formula & system & method & remark & result \\
\hline
CHC adsorbed on Ru(0001) precovered with 11.8 F per nm² & 1.02 nm² cell & RPBE//rev-vdW-DF2 & the same calculation in rev-vdW-DF2 missed its lab check on clean surfaces & formation energy (against CH4(g) and H2(g)) 4.80 eV; change in adsorption energy from the clean surface (positive if weaker) 2.22 eV \\
amorphous InGaZnO4 of low density (5.53 g/cm³) & Ga atom (bonded to 5 O at 1.83 to 2.11 Å), defect-free, quenched sample 2 & r2SCAN & such values missed their lab check; a learned potential made the glass & quadrupole coupling C_Q of ⁷¹Ga 21.2 MHz; field-gradient asymmetry η 0.65 \\
supported W2 cluster on SiO2(101) in the α-cristobalite phase (NH2 density 4.9 nm⁻²) & most favorable adsorption geometry found, cluster unreacted with the surface & PBEsol & the same calculation in r2SCAN+rVV10 missed its lab check; rests on an intact structure that is metastable against reacting with the surface; the surface is metastable, as it has a lower form; the flat form isn't level & energy per atom relative to the bulk metal 5.41 eV; binding energy per atom against free atoms (positive if bound) 3.73 eV \\
otherwise H-covered Si(110) & reaction Ge2H6(g) → GeH3* + GeH3* (dissociative adsorption) at two bonded surface atoms (bare Si and bare Si), 1.25 nm² cell & r2SCAN+rVV10 & - & Ge-Si distance at the transition state (a bond that the reaction forms, shorter of two) 2.70 Å; Ge-Si distance at the transition state (a bond that the reaction forms, longer of two) 2.72 Å; Ge-Ge distance at the transition state (a bond that the reaction breaks) 2.53 Å; lower bound on the transition state's imaginary frequency 130 cm-1 \\
a free-standing (011) film of 8 cation layers cut from polar orthorhombic (Pca21) HfO2 & polar axis c, at -3% biaxial strain, with 1 × (OH⁻ added on the positive face and H⁺ added on the negative face) per 35 Å² cell & HSE06 on r2SCAN+rVV10 geometries & not checked against measurements; it may have no barrier to the lower form; sensitive to the arrangement of H; only metastable & vacuum level at the polarization's positive face minus that at its negative face 0.82 eV; change in ionisation energy from the bare film (from the bulk band edge, mean of both faces) -0.50 eV \\
Mo(110) (clean surface) & reaction [C2H5O]* + Mo(PhEt)2 → [C2H5O]Mo(PhEt)* + PhEt (Mo(PhEt)2 = bis(ethylbenzene)molybdenum) at a full inhibitor layer of ethanol (bound by EtOH → C2H5O* + ½ H2; 5.9 per nm²), less one molecule per cell,, cell footprint 1.54 nm² & optB88-vdW//r2SCAN+rVV10 & not checked against measurements; a structure isn't fully relaxed; the reference layer relaxed to a lower form; the separated products may be too high & reaction energy (from the separated reactants to the separated products) 0.03 eV \\
fluorinated α-Al2O3(0001), with 5.1 terminal F and 5.1 bridging F per nm² & recoil ejection of F from the surface, primary knock-on atom F in the topmost position, 1 F–Al bond to the slab, directed along the normal toward vacuum, 1.37 nm² cell, 0 K & r2SCAN+rVV10 on r2SCAN geometries & not checked against measurements & frozen-atom removal energy (to take neutral F far away with every atom frozen) 7.00 eV \\